Calculated properties

Within PBE, Ba5I8Cl2 (C2/m) is found to have a ρ of 4.00 g/cm^3 and a cohesive energy E_c of 3.49 eV per atom. hexagonal YF₃ (P6₃/mmc) was studied in r2SCAN, where its ρ equals 5.25 g/cm^3, its signed distance to the hull of all other phases (positive above) equals 67 meV atom⁻¹ and its cohesive energy E_c equals 6.11 eV per atom. In experiments on YF3 (Pnma), the density is 5.069 g/cm³ and the cohesive energy is 6.14 eV per atom (heats of formation). Within PBEsol, RbLu2TaO6 (P21) is found to have a ρ of 8.98 g/cm^3. Within r2SCAN, Pd3Bi2 (Pmmn) is found to have a ρ of 12.07 g/cm^3, a signed distance to the hull of all other phases (positive above) of 32 meV atom⁻¹, a cohesive energy E_c of 3.62 eV per atom and a Fermi-level density of states of 0.40 per eV per atom. Within r2SCAN, hexagonal Ba₄Cd₃O₄S₃ (P6₃mc) is found to have a ρ of 5.26 g/cm^3, a signed distance to the hull of all other phases (positive above) of 14 meV atom⁻¹ and a cohesive energy E_c of 4.26 eV per atom. monoclinic Cr(SO₄)(OH) (C2/c) was studied in r2SCAN, where its ρ equals 3.33 g/cm^3, its signed distance to the hull of all other phases (positive above) equals -9 meV atom⁻¹ and its cohesive energy E_c equals 4.57 eV per atom. Within r2SCAN, tetragonal PtGaAl (I4/mmm) is found to have a ρ of 9.31 g/cm^3, a cohesive energy E_c of 4.73 eV per atom and a Fermi-level density of states of 0.33 per eV per atom. Within r²SCAN+D4, triclinic S₃O₃F₈ (P1) is found to have a ρ of 2.50 g/cm^3 and a signed distance to the hull of all other phases (positive above) of 104 meV atom⁻¹. monoclinic Rb₂Li₄O₃ (C2/m) was studied in r²SCAN+rVV10, where its ρ equals 3.03 g/cm^3 and its cohesive energy E_c equals 3.46 eV per atom. Within r2SCAN, orthorhombic RbLiMgI₄ (I222) is found to have a ρ of 3.48 g/cm^3, a signed distance to the hull of all other phases (positive above) of 3 meV atom⁻¹ and a cohesive energy E_c of 2.71 eV per atom. Within r²SCAN+rVV10, tetragonal LaYbAs (I4/mmm) is found to have a ρ of 8.00 g/cm^3, a signed distance to the hull of all other phases (positive above) of 26 meV atom⁻¹, a cohesive energy E_c of 4.38 eV per atom and a Fermi-level density of states of 0.63 per eV per atom. Within r²SCAN+rVV10, hexagonal BaGeCl₆ (P6₃/m) is found to have a ρ of 3.23 g/cm^3, a signed distance to the hull of all other phases (positive above) of 166 meV atom⁻¹ and a cohesive energy E_c of 3.46 eV per atom. Within r2SCAN, rhombohedral Ba₃Gd₄O₉ (R3) is found to have a ρ of 6.94 g/cm^3, a signed distance to the hull of all other phases (positive above) of 33 meV atom⁻¹ and a cohesive energy E_c of 6.34 eV per atom. CsCl-type ZrPd was studied in PBE, where its ρ equals 8.71 g/cm^3, its cohesive energy E_c equals 5.54 eV per atom and its Fermi-level density of states equals 1.20 per eV per atom. Within PBE, CsMgP (P4/nmm) is found to have a ρ of 3.41 g/cm^3 and a signed distance to the hull of all other phases (positive above) of -115 meV atom⁻¹. Within r²SCAN+rVV10, orthorhombic Na₅InS₄ (P2₁2₁2) is found to have a ρ of 2.48 g/cm^3 and a cohesive energy E_c of 3.25 eV per atom. Within r2SCAN, Li2Ca (Fddd) is found to have a ρ of 1.05 g/cm^3, a signed distance to the hull of all other phases (positive above) of 65 meV atom⁻¹, a cohesive energy E_c of 1.70 eV per atom and a Fermi-level density of states of 0.60 per eV per atom. Within r2SCAN, orthorhombic TaWCN (Pmm2) is found to have a ρ of 15.30 g/cm^3, a signed distance to the hull of all other phases (positive above) of 38 meV atom⁻¹, a cohesive energy E_c of 7.81 eV per atom and a Fermi-level density of states of 0.08 per eV per atom. Within PBE, orthorhombic AlBC (Cmcm) is found to have a ρ of 2.97 g/cm^3, a signed distance to the hull of all other phases (positive above) of 273 meV atom⁻¹, a cohesive energy E_c of 5.67 eV per atom and a Fermi-level density of states of 0.12 per eV per atom. hexagonal NaCoTiO₄ (P6̄) was studied in r2SCAN, where its ρ equals 4.73 g/cm^3, its signed distance to the hull of all other phases (positive above) equals 64 meV atom⁻¹ and its cohesive energy E_c equals 5.41 eV per atom. GdZnSi (I41md) was studied in r2SCAN, where its ρ equals 6.93 g/cm^3, its signed distance to the hull of all other phases (positive above) equals 13 meV atom⁻¹, its cohesive energy E_c equals 4.06 eV per atom and its Fermi-level density of states equals 0.35 per eV per atom. tetragonal ScMn₃FeIr₅ (I4₁md) was studied in PBE, where its ρ equals 14.44 g/cm^3, its signed distance to the hull of all other phases (positive above) equals 89 meV atom⁻¹, its cohesive energy E_c equals 6.07 eV per atom and its Fermi-level density of states equals 0.69 per eV per atom. orthorhombic GeHCl₃ (Pnma) was studied in r²SCAN+D4, where its ρ equals 2.42 g/cm^3 and its signed distance to the hull of all other phases (positive above) equals -6 meV atom⁻¹. tetragonal Hf₂Au (I4/mmm) was studied in PBE, where its ρ equals 14.85 g/cm^3, its signed distance to the hull of all other phases (positive above) equals -75 meV atom⁻¹, its cohesive energy E_c equals 5.73 eV per atom and its Fermi-level density of states equals 0.37 per eV per atom.